Simulation summary

Formula; Symmetry; Case; Theory; Remark; Result
the gas-phase dissociation IrHCl → IrCl + H; -; -; PBE0-D3(BJ)//ωB97X-D3(BJ); not checked against measurements; bond dissociation energy D_0 2.85 eV
gaseous CoH2; -; name: cobalt dihydride; ωB97M-V//ωB97X-D3(BJ); "not checked against measurements; lacks the spin-orbit correction"; first vertical ionization energy 10.13 eV
Al7BN8; Cm; Mg-for-B substitution, ordered alloy, elemental reference states for all atomic chemical potentials; HSE06; not checked against measurements; "E_form (E_F at midgap) -1.36 eV; thermodynamically stable charge state at E_F = E_VBM + E_g/2 -1 e; formation energy in the 0 charge state with the Fermi level at the valence band maximum 0.80 eV; formation energy in the -1 charge state with the Fermi level at the valence band maximum 1.17 eV"
aqueous HCl; -; singlet; B3LYP-D4/C-PCM with no outer waters; -; "Cl–H bond length of the H with the most positive partial charge 1.294 Å; zero-point energy (ZPE) 17.1 kJ/mol"
amorphous-phase In2O3; -; O atom (of those within 4 Å) whose 1s level changes most at an O vacancy (charge 0); LAK ΔSCF on r2SCAN geometries; "not checked against measurements; a learned potential made the glass; most sites may ionize in a larger cell; some sites aren't minima in HSE06; some sites include a lasting rearrangement of the glass"; "mean O 1s binding energy of 12 sites minus that of all O atoms in the defect-free film 0.06 eV; XPS binding-energy shift of O 1s from the oxygen average in the defect-free film (lowest value among 12 sites) -0.33 eV; shift in O 1s core-electron binding energy (ΔCEBE) from the O average of the film without defects, maximum of 12 sites 0.44 eV; 1-sigma scatter of the oxygen 1s core-electron binding energy shift (ΔCEBE) across 12 sites 0.29 eV; O 1s BE shift vs. the defect-free film's O mean (average of the 5 sites with 3 In as bonded neighbors) -0.03 eV; O 1s BE shift vs. the defect-free film's O mean (average of the 7 sites with 4 In as bonded neighbors) 0.13 eV"
tantalum metal (Ta); Im-3m; suspended 0.44 nm diameter [110]-oriented nanowire, periodic cell containing 4 atoms; RPBE on rescaled r2SCAN geometries; "this method missed its lab check on elements' work functions; run without spin, though it may be magnetic"; work function 3.56 eV
Ru(0001) (clean surface); -; "C atom (in C2H6N; bonded to 3 H and N; one of 2 alike) of reacted Sn(NMe2)4 (split into C6H18N3Sn (on Ru) and C2H6N (on Ru)), surface concentration Γ = 0.99 nm⁻²"; r2SCAN+rVV10; other products may be lower; "min. C-H bond distance 1.10 Å; C-H bond length (max) 1.11 Å; C–N bond length 1.46 Å; z coordinate relative to the highest non-hydrogen atom of the slab without adsorbate 2.7 Å"
SiI adsorbed on Si-terminated tetragonal WSi2(112); -; -; RPBE//rev-vdW-DF2; the same calculation in rev-vdW-DF2 missed its lab check; formation energy (gas-phase references: SiH4, HI, H2) -0.73 eV
YAG (yttrium aluminum garnet); Ia-3d; P-for-Y substitution; r2SCAN with HSE06 band edges; a further charge may be stable; "most positive thermodynamically stable charge state 2 e; q_min (lowest stable charge state) 0.00 e"
2H-WSe2 (space group P63/mmc) with P replacing 1.56% of the Se atoms (5.0×10²⁰ cm⁻³); -; layered bulk crystal, periodic neutral dopants, pristine r2SCAN+rVV10 cell, no SOC; r2SCAN on r2SCAN+rVV10 geometries; the same calculation in HSE06 missed its lab check; "optical effective mass of the undoped host at the same hole concentration in the rigid-band approximation 0.885 m_0; unscreened ħω_p (undoped host, rigid bands, same hole concentration) 0.886 eV"
electron-impact dissociative attachment of OsOCl gas forming OsCl and O⁻; -; -; PBE0-D3(BJ)//ωB97X-D3(BJ); not checked against measurements; thermodynamic threshold (T = 0 K) 4.54 eV
gallium antimonide (GaSb); F-43m; Sb vacancy at the (110) antiphase boundary, defect charge +1, its bulk site taken as zero; HSE06 on r2SCAN geometries (VASP); not checked against measurements; "site energy at 1.2 Å from the fault center with 3 Ga and 1 Sb neighbors -0.840 eV; site energy at 3.2 Å from the fault center with 4 Ga neighbors -0.025 eV"
gas-phase reaction Al(CH3)ClF → AlClF + CH3; -; -; a collision-limit estimate on CCSD(T)//PBE0-D3(BJ) with Lindemann falloff; not checked against measurements; log10 of the upper-bound first-order rate constant (s⁻¹) at 300 °C under 100 Pa of N2 -14.5
(-301) twinning interface in monoclinic HfO2; -; -; r²SCAN; "from thin grains and few k-points, so it can be tenths of an eV off; the two grains' band edges are offset, which narrows the gap; a lower structure may exist"; "highest occupied state energy referenced to the bulk valence-band maximum 0.23 eV; lowest unoccupied level minus the bulk CBM 0.03 eV"
clean (010) surface of β-Ga2O3; -; "N atom (in C2H6N; bonded to 2 C, and to 2 Ga of the surface) of the adsorbed product of the step SiMe3(NMe2) → SiMe3* + NMe2*, surface concentration Γ = 0.73 nm⁻²"; r2SCAN+rVV10; "the surface is metastable, as it has a lower form; the product may have lower forms"; "N–C bond length 1.49 Å; minimum N–Ga bond distance to the substrate 2.01 Å; maximum N–Ga bond distance to the substrate 2.03 Å; z coordinate relative to the highest non-hydrogen atom of the slab without adsorbate 1.3 Å"
Ni segregated at the Σ9 (221)[1-10] symmetric tilt grain boundary in fcc Cu; -; solute coverage of one atom per 0.77 nm²; r²SCAN; this method missed its lab check; impurity segregation energy from substitutional solution in bulk copper, energetically most favourable site (negative if bound) 0.00 eV
antipolar orthorhombic Pbca ZrO2 with a beryllium cation fraction of 3.12% and a compensating oxygen-vacancy concentration of 1.56% of O sites; -; unstressed, disorder represented by a single Zr31BeO63 quasirandom cell; LDA; not checked against measurements; E − E_Pca2_1 -13.3 meV per formula unit
a-InGaZnO (In:Ga:Zn = 5:1:6); -; "O atom (neighbours Zn at 1.93 Å (which has 4 O), Zn at 2.10 Å (4 O), In at 2.13 Å (5 O), In at 2.42 Å (4 O); 3.05 Å from the defect) at an O vacancy holding one H (charge -1; as H on metal; the missing O was bonded to 2 In and 2 Zn; nearest metals In at 1.6 Å, In at 1.9 Å, In at 2.5 Å, Zn at 2.5 Å and Zn at 2.8 Å)"; r²SCAN; "not checked against measurements; a learned potential made the glass; it may ionize in a larger cell; metals trap two of the electrons, and in HSE06 such forms are almost never as stable as charge +1; includes a lasting rearrangement of the glass; without the cell's charged background, about 0.2 eV higher per unit of positive charge; with the core hole its sign may differ"; "initial-state O 1s binding energy relative to the average for oxygen in the defect-free film -0.22 eV; defect-induced initial-state shift in the O 1s binding energy of the same atom -0.64 eV"
reduced-density amorphous InGaZnO4 (ρ = 5.24 g cm⁻³); -; O atom (neighbours Ga at 1.83 Å (which has 4 O), In at 2.08 Å (5 O), Zn at 2.18 Å (4 O), In at 2.36 Å (6 O)), melt-quench model no. 3, without defects, 1 eV smearing, energy calibration from the experimental ZnO peak position; LAK with a full core hole on r2SCAN geometries; "not checked against measurements; a learned potential made the glass"; "O K-edge absorption cross section at the 1st of 3 peaks 0.84 Mb; σ_abs at O K-edge peak 2 of 3 0.73 Mb; peak absorption cross section σ_peak at the oxygen K edge (3rd peak out of 3) 0.77 Mb"
bare α-Al2O3(0001); -; ordered monolayer of the thiol C6HF5S (R-SH → RS* + H*, R = pentafluorophenyl, H* on a surface anion); r2SCAN+rVV10 on rev-vdW-DF2 geometries; "not checked against measurements; a small difference, which magnifies errors"; incremental reaction energy per added molecule (2.56 → 3.41 nm⁻², negative if exothermic) -1.5 eV
aluminum nitride (AlN); -; Bi-for-Al substitution, q = +2, without phonon-carrier scattering, orientational average; HSE06 (partly with r2SCAN force constants) + T-matrix and Boltzmann transport; "the same calculation in r2SCAN missed its lab check on dopants that give free carriers; the defect's scattering is probably a little low; from a small supercell, whose images affect the defect strongly"; "defect concentration n_d that lowers κ_L by 10% at 300 K 1.3e+18 cm⁻³; defect concentration n_d that lowers κ_L by 50% at 300 K 3.3e+19 cm⁻³"
Ir(111) (clean surface); -; "C atom (bonded to H, 2 C and Mg; one of 4 alike) of intact adsorbed MgCp2, surface concentration Γ = 0.98 nm⁻²"; PBEsol ΔSCF on r2SCAN+rVV10 geometries; "not checked against measurements; partly dissociated, with a bond stretched by over 18%; a charge-transfer final state, so the main line may lie higher"; core-level C 1s binding-energy shift (relative to C bonded to H, 2 C and Mg in gaseous MgCp2, after adding the adsorbate-free surface's work function) -0.14 eV
Si atom adsorbed on the Si termination of MnP-type IrSi(011); -; most stable bulk-truncated termination; r²SCAN; "this method missed its lab check on pure metals' adatoms; the perfect crystal would probably distort at 0 K; the crystal distorts easily, so it may depend on the cell"; "E_m (∥ [100]) 1.44 eV; migration barrier across [100] 0.49 eV"
a-InGaZnO (In:Ga:Zn = 2:1:3); -; "In atom (neighbours O at 2.17, 2.18, 2.20, 2.20, 2.20 and 2.26 Å; nearest metal Zn at 3.16 Å; 5.67 Å from the defect) at an O vacancy holding one H (charge 0; as H on metal; the missing O was bonded to 2 In and 1 Zn; nearest metals Zn at 1.8 Å, In at 2.1 Å, In at 2.3 Å, In at 3.4 Å and Zn at 3.4 Å)"; r²SCAN; "not checked against measurements; a learned potential made the glass; it may ionize in a larger cell; this method's Ga and In couplings were 30 to 70% too small in two measured radicals; the isotropic part lacks core polarization; this form is never the stable one in HSE06"; "Fermi contact term for ¹¹⁵In 97.0 MHz; smallest-magnitude eigenvalue of the In-115 hyperfine matrix 94.0 MHz; ¹¹⁵In A-tensor principal value (middle by absolute value) 94.0 MHz; ¹¹⁵In hyperfine coupling tensor principal component (largest in magnitude) 102 MHz"
an O vacancy near the interface of amorphous Al2O3 on amorphous InGaZnO4; -; 1.5 Å into the amorphous InGaZnO4 from interface 1; r²SCAN; "one site in one model; one charge is only metastable; the glass itself may hold the carrier; a nearby site is lower; a lower state of another sort isn't counted; the carrier is trapped on other atoms nearby; a lower structure may be missing; the same calculation in HSE06 missed its lab check"; "(+2/+1) charge transition level above the VBM of amorphous InGaZnO4 1.81 eV; (+2/0) charge transition level above the VBM of amorphous InGaZnO4 1.73 eV"
a regular Si-Si bond near the interface of nitrided SiO2 on Si(001); -; 1.2 Å into the Si from interface 1, total charge 0, reaction: Si-Si + H2 → Si-H + H-Si; r2SCAN+rVV10; "one path at one site in one model; not checked against measurements"; "energy of the initial state with respect to the neutral site plus free H2 -0.07 eV; transition-state energy relative to the isolated neutral site and gas-phase H2 2.09 eV; final-state energy, E_FS, with the bare neutral site and H2 in the gas phase as the energy zero 0.93 eV"
Si3N4 on the polar faces of Al0.25Ga0.75N; -; "N atom (bonded to 3 Si at 1.61 to 1.73 Å; 3.4 Å from the defect's centre; 5.6 Å into the amorphous Si3N4 from the interface at the N face (000-1) of Al0.25Ga0.75N) at an N vacancy (charge 0; spin moment 1 μB; 3.4 Å into the amorphous Si3N4 from the interface at the metal face (0001) of Al0.25Ga0.75N) in a stack"; PBEsol ΔSCF on HSE06 geometries; "atoms' shifts narrowly missed their lab check; one small model of the interface; the mean of any spin-split line; includes this model's interface dipole"; ΔE_B(N 1s) with respect to the mean E_B inside the Al0.25Ga0.75N without the defect -0.16 eV
the reaction SiClF3* → SiClF2* + F* on Si/Ti-terminated C54-TiSi2(131) (axes a < b < c); -; -; rev-vdW-DF2; "this method missed its lab check; DFT didn't follow the whole path"; "barrier height from the adsorbed reactant to the transition state 0.25 eV; transition-state energy referenced to the vapour-phase reactant -0.36 eV"
gas-phase reaction SeMe(NCO) → SeMe + NCO; -; -; ωB97M-V//PBE0-D3(BJ); not checked against measurements; "bond dissociation energy at 298 K (as an enthalpy) 249.9 kJ/mol; Δ_rG (298 K, 1 bar) 206 kJ/mol; Δ_rG (500 K, 1 bar) 175 kJ/mol; Δ_rG (700 K, 1 bar) 144 kJ/mol"
bare Pt(111); -; ordered monolayer of the thiol C6H6S (R-SH → RS* + ½ H2, R = phenyl), 3.75 molecules per nm², 1 per cell; rev-vdW-DF2; -; "⟨N_bonds⟩ (molecule–surface) 3 per molecule; mean bond length between adsorbate S and surface Pt 2.51 Å"
the aqueous cleavage of the Si-O bond of Si(OH)3-OSi(OH)3 (a cluster model of SiO2) by F⁻; -; 2 further explicit waters, etchant at 1 mol/L, associative path; DLPNO-CCSD(T)/CBS//B3LYP-D4 plus ωB97M-V/SMD solvation; "this method missed its lab check; the change with temperature is unreliable"; log10 k (Eyring, per bond, k in s⁻¹, 80 °C, 1 M etchant) 4.8
the aqueous conversion of [NbO(C2H3O2)(OH)3(H2O)]⁻ (distorted octahedral, singlet, ligand bound by 1 carboxyl O) to [NbO(C2H3O2)(OH)3]⁻ (octahedral, singlet, ligand bound by 2 carboxyl O); -; "balanced by liquid water; ligand, in any protonation state: acetate"; LC-ωPBE-D3(BJ)/SMD//B3LYP-D4 with no outer waters; not checked against measurements; ΔG⦵ at 25 °C -6.3 kJ/mol